Calculated properties

amorphous In-Ga-Zn oxide (In:Ga:Zn = 1:1:2), Zn atom (with a share of the trapped electrons; neighbours O at 1.95, 2.01 and 2.03 Å; nearest metal In at 2.53 Å; 1.66 Å from the defect) at an O vacancy (charge 0; the missing O was bonded to 2 In and 2 Zn; nearest metals Zn at 1.7 Å, In at 2.2 Å, In at 2.6 Å, Zn at 3.0 Å and Ga at 3.1 Å) / r2SCAN (remark: such values missed their lab check; a learned potential made the glass; the sign means little, as η is near 1) / electric quadrupole interaction constant C_Q(⁶⁷Zn): 9.4 MHz / η (EFG): 0.91
amorphous In-Ga-Zn oxide (In:Ga:Zn = 1:3:6), Zn atom (bonded to 4 O; 2.75 Å from the defect) at an O vacancy holding two H (charge +2; as one H on metal and a hydroxyl; the missing O was bonded to 1 Ga and 3 Zn; nearest metals Ga at 1.8 Å, Zn at 2.1 Å, Zn at 2.3 Å, Zn at 2.8 Å and Zn at 3.3 Å) / HSE06 on r2SCAN geometries (remark: such values missed their lab check; a learned potential made the glass; the structure isn't a minimum in HSE06) / electric quadrupole interaction constant C_Q(⁶⁷Zn): 19.8 MHz
SiH3(NMe2) adsorbed on fluorinated monoclinic HfO2(001), with 7.6 bridging F per nm², 0.95 intact molecules per nm² / r2SCAN+rVV10 (remark: one of several forms of this termination; the surface is metastable, as it has a lower form; at best metastable, as a reacted form is lower in r2SCAN+rVV10) / Bader charge on the adsorbate (net, positive for electron loss): 0.12 e / vacuum level shift ΔE_vac due to adsorption: -0.62 eV
aqueous conversion of [Sn(CH3N5)(OH)(H2O)2]⁺ (distorted seesaw, singlet, ligand bound by 1 ring N, protonated at ring N) to [Sn(CH2N5)(H2O)4]⁺ (square pyramidal, singlet, ligand bound by 1 ring N), balanced by liquid water; ligand, in any protonation state: 5-aminotetrazolate / LC-ωPBE-D3(BJ)/SMD//B3LYP-D4 with no outer waters (remark: not checked against measurements) / standard-state Gibbs free energy change (25 °C): 43.4 kJ mol⁻¹
aqueous-phase oxidation of InCl₂(H₂O)-SbH₂ (a model cluster for InSb) with H₂O₂ at the In-Sb bond, 3 additional explicit water molecules, 1 M etchant, stepwise oxidation / r2SCAN-D4/SMD//B3LYP-D4 (remark: this method missed its lab check; includes the metal's uptake of water; the metal may hold too few waters) / free energy of the pre-reaction complex with respect to the isolated reactants at 25 °C: 5.1 kJ mol⁻¹ / Gibbs energy of the first transition state relative to the separated reactants (Sb-O forms, O-O breaks and 3 H transfers, 25 °C): 59.0 kJ/mol / Gibbs energy of the first intermediate relative to the separated reactants (with the bond whole and no new group other than water on the metal after the oxidant has split, 25 °C): -217.3 kJ/mol / Gibbs free energy of TS2 (2 H transfers) relative to the separated reactants at 25 °C: -222.2 kJ mol⁻¹ / Gibbs energy of the second intermediate relative to the separated reactants (with the bond whole and no new group other than water on the metal after the oxidant has split, 25 °C): -250.9 kJ/mol / product-complex free energy at 25 °C, referenced to the free reactants: -283.9 kJ mol⁻¹
the aqueous equilibrium [In(NH3)2(H2O)4]³⁺ + NH3 ⇌ [In(NH3)3(H2O)3]³⁺ + H2O / LC-ωPBE-D3(BJ)/SMD//B3LYP-D4 with no outer waters (remark: the same calculation in ωB97M-V/SMD missed its lab check; the method's mean absolute error on like measurements is 8.8 log units) / log10 of the complex formation constant at 25 °C: 7.8
beta-Si₃N₄, (V_{N} + Si_{N}) complex, at N sites with 3 Si neighbors (average 1.73 Å) and 3 Si neighbors (average 1.74 Å), spin moment 0 μB in the 0 charge state and 1 μB in the -1 charge state, with the -1 charge state in a metastable structure / DD-r2SCAN (remark: one charge is never the lowest (negative U); such values missed their lab check) / classical (Franck-Condon) emission energy for radiative electron capture at charge 0: 1.87 eV / vertical defect-to-conduction-band transition energy, initial charge -1: 3.44 eV / vertical emission energy for recombination of a valence band hole with the defect in charge state -1: 3.51 eV / vertical optical transition energy for hole ionization at q = 0: 5.08 eV
wurtzite GaN (space group P63mc), Y on Ga's site, in its lowest form at each charge / HSE06 (remark: not checked against measurements) / Ω_rel at q = 0: 11.2 Å³ / dE_f/dε for biaxial strain in the (001) plane, tension positive, q = 0: -254 meV/% / ∂E_form/∂ε for [100] uniaxial loading with free lateral relaxation, tensile strain positive, charge 0: -86 meV/%
OCHCHCO/Co(0001) / detailed balance with unit sticking on r2SCAN+rVV10//rev-vdW-DF2 (remark: the same calculation in rev-vdW-DF2 missed its lab check on binding energies) / log10 k_des(200 °C) in s⁻¹: -6.0 / log10 k_des(300 °C) in s⁻¹: -1.6 / log10 k_des(400 °C) in s⁻¹: 1.4
low-cristobalite SiO₂ (101) facet terminated by single silanols at 4.9/nm², O atom (in C6H20HfN3O3Zr; bonded to Hf and Zr) of the adsorbed product of the step Hf-O-H* + Zr(NMe2)4 → Hf-O-Zr(NMe2)3* + HNMe2 (earlier: HfCl4 binds at O-H and loses Cl as HCl, then H2O replaces the grafted group's Cl with OH, releasing HCl (three times)), surface coverage 0.61 nm⁻² / HSE06 ΔSCF on r2SCAN+rVV10 geometries (remark: its lab check passed, but had no case like this; the product may have lower forms) / O 1s core-electron binding energy (CEBE) from the adsorbate-free substrate's vacuum level on a scale anchored to one measured line: 535.48 eV / O 1s core-level shift with respect to the substrate line: -2.47 eV
isolated neutral Mg–Zn diatomic system, lowest state found, E(AB) − E(A) − E(B) / scalar-relativistic LDA (remark: not checked against measurements) / two-body interaction energy at 0.2 Å separation: 6873.3 eV / two-body interaction energy at 0.25 Å separation: 4376.9 eV / two-body interaction energy at 0.3 Å separation: 2861.2 eV / two-body interaction energy at 0.35 Å separation: 1934.2 eV / two-body interaction energy at 0.4 Å separation: 1350.0 eV / two-body interaction energy at 0.45 Å separation: 968.0 eV
interstitial Cr inside the layer in free-standing monolayer 2H-MoTe2 / HSE06 (remark: a hybrid suits the metal reservoir poorly; not checked against measurements) / zero-charge defect formation energy, bcc chromium metal reservoir: 1.74 eV
Mo₃Si thermal ALD with alternating MoF₆ and SiH₃Cl pulses, MoF₆ first, on Si-terminated Mo₃Si(110), doses: 10 Pa for 2 s then 100 Pa for 10 s, with 5 s purges / a mean-field microkinetic model on optB88-vdW//rev-vdW-DF2 (worse than guessing on published processes) (remark: this model missed its lab check; some by-products' volatility is assumed; saturation is unsure, as dense layers rebuild the surface; self-limited growth, off the film's composition; the amount may depend on the film's assumed reach) / net growth per cycle of molybdenum at a deposition temperature of 200 °C: 14 atoms/nm² / net growth per cycle of silicon at a deposition temperature of 200 °C: 27 atoms/nm² / net growth per cycle of molybdenum at a deposition temperature of 300 °C: 16 atoms/nm² / net growth per cycle of silicon at a deposition temperature of 300 °C: 31 atoms/nm² / net growth per cycle of molybdenum at a deposition temperature of 400 °C: 18 atoms/nm² / net growth per cycle of silicon at a deposition temperature of 400 °C: 35 atoms/nm²
gas-phase reaction HfCpBr3 → HfCpBr2 + Br / a collision-limit estimate on ωB97M(2)//PBE0-D3(BJ) (remark: not checked against measurements) / log10(k∞,max/s⁻¹) at 200 °C: -29.8 / log10(k∞,max/s⁻¹) at 300 °C: -21.7 / log10(k∞,max/s⁻¹) at 400 °C: -16.0
Mo in place of one Ir atom 3.8 Å below the Ir(100) surface / r2SCAN+rVV10 on rescaled rev-vdW-DF2 geometries (remark: the same calculation in rev-vdW-DF2 missed its lab check on pure metals; the real surface reconstructs, unlike this one) / Mo-for-Ir substitution energy vs. solid molybdenum and iridium: -0.99 eV
reactant complex of the gas-phase abstraction Ir(acac)(cod) + OH → Ir(cyclo[CH2CH2CHCHCH2CHCHCH])(acac) + H2O, doublet; acac: acetylacetonate, cod: 1,5-cyclooctadiene / ωB97X-D3(BJ) / C–H distance (bond broken in the reaction): 1.10 Å / C–H Mayer BO (bond cleaved in the reaction): 0.93 / d(O–H) for the bond formed by the reaction: 2.68 Å / bond order (Mayer) of the O–H bond formed on going from reactants to products: 0.00
gas-phase dissociative electron attachment e⁻ + P(NMe2)2 → P(NMe2)⁻ + NMe2 / PBE0-D3(BJ)//ωB97X-D3(BJ) (remark: not checked against measurements) / thermodynamic threshold (T = 0 K): 2.09 eV
Ni substituting for Si at the metastable form of the coincidence interface of Si-terminated NiSi2(111) with N-terminated TiN(111), one antisite atom per 0.88 nm², matched at 7:12 surface cells, rotated by 10.9°, TiN strained by -2.8% and -2.8% / PBEsol (remark: not checked against measurements; an idealized interface, with no sites tried inside the TiN; the clean interface may be only metastable) / solute binding energy at the most stable site relative to a substitutional site in bulk NiSi₂, negative if bound: 0.51 eV
AuAl (space group P2₁/m), randomly located gold vacancy defects (V_Au), 6.0 defects per 100 lattice sites, i.e. 12% of the Au sublattice / PBEsol (remark: the perfect host distorts too; a cell changed shape, which a film might not allow) / d_min(Au–Au): 2.78 Å / shortest Au–Al distance: 2.48 Å / d_min(Al–Al): 2.69 Å
the reaction Ti(N(CH3)2)2* → Ti(CH3NCH2)(N(CH3)2)* + H* on Si-terminated C54-TiSi2(111) / harmonic transition-state theory on optB88-vdW//rev-vdW-DF2 (remark: the same calculation in rev-vdW-DF2 missed its lab check on barriers; the barrier may be too low, as DFT didn't follow the whole path) / log10 kf(200 °C) in s⁻¹: 3.7 / log10 kf(300 °C) in s⁻¹: 5.3 / log10 kf(400 °C) in s⁻¹: 6.4 / log10 of the reverse rate constant in s⁻¹ at 300 °C, per site at unit coverages: 7.5
Sn-doped t-Hf₀.₅Zr₀.₅O₂ (P42/nmc, 6.25% Sn on cation sites), 0% biaxial strain relative to the polar phase's (111) plane, lowest-energy orientation for this phase, one Hf₁₅Zr₁₅Sn₂O₆₄ SQS cell / LDA (remark: not checked against measurements) / min(apc, bpc, cpc): 5.017 Å / intermediate pseudo-cubic cell parameter: 5.021 Å / longest pseudocubic lattice parameter: 5.134 Å
OH-terminated amorphous Al₂O₃ (7.2 OH nm⁻²), reaction O-H* + MoO2Cl2 → O-MoO2Cl* + HCl at a full inhibitor layer of pivalic acid (bound by tBuCOOH + OH* → C5H9O2* + H2O; 3.6 per nm²), less one molecule per cell,, cell footprint 1.11 nm², gas pressure set to 10 Pa / transition-state theory on HSE06-D3(BJ)//r2SCAN+rVV10 (remark: not checked against measurements; from a constrained structure, not a true saddle; one patch of a glass that a learned potential made; the slab has a lower form; the true top may be higher; with estimated vibrations) / base-10 logarithm of the per-site net rate in s⁻¹ at 250 °C, assuming no competing reactions: 0.5 / base-10 logarithm of the per-site net rate in s⁻¹ at 400 °C, assuming no competing reactions: 0.4 / base-10 logarithm of the per-site net rate in s⁻¹ at 550 °C, assuming no competing reactions: 0.3
[As(H₂PO₄)(OH)₂] dissolved in water, trigonal pyramidal, singlet, ligand bound by 1 phosphoryl O, protonated at phosphoryl O ×2; ligand, in any protonation state: phosphate / ωB97M-V/SMD//B3LYP-D4 with no outer waters / Wiberg bond order from As to the ligand's phosphoryl O: 0.65 / WBI(As–OH): 0.82
HfO2/SiO2 on Si(110), O atom (bonded to 1 H at 0.97 Å, 1 Si at 1.71 Å and 1 Hf at 2.17 Å; bonded to the added H; 1.4 Å into the amorphous SiO2 from the SiO2/HfO2 interface nearest the channel's lower face) at interstitial H (charge +1; 1.5 Å into the amorphous SiO2 from the SiO2/HfO2 interface nearest the channel's lower face) in a stack / HSE06 ΔSCF (remark: atoms' shifts narrowly missed their lab check; one small model of the interface) / ΔEB(O 1s) relative to the average inside the defect-free amorphous SiO₂ on the upper channel surface: 2.71 eV